Calculated properties

BiZr8 [I4/mmm, #139] by HSE12 → density of states N(E) averaged over approximately EF ± 0.4 eV 0.774 states/eV per atom
BiPd6Ca [P4/mmm, #123] by r²SCAN → density of states N(E) averaged over approximately EF ± 0.4 eV 0.477 states/eV per atom
BiTi3 [C2, #5], neutral bismuth on the titanium site (14-fold site), periodic cell with 32 atoms by HSE06 → density of states N(E) averaged over approximately EF ± 0.4 eV 0.609 states/eV per atom
Zr5Ge3N [P63/mcm, #193], boron-on-nitrogen substitution, 1/4 substitution by r2SCAN+SOC → density of states N(E) averaged over approximately EF ± 0.4 eV 0.462 states/eV per atom